Computed values

Compound & Symmetry & Case & Method & Theoretical band gap [eV] \\
\hline
HfPdAs(101̄0) & P6̄2m, hexagonal & 5.7 Å thin film & HSE06 & 0.00 \\
CaPb₂O₂Cl₂ & C2/m, monoclinic & nanosheet, 1-layer slab & HSE06 & 4.18 \\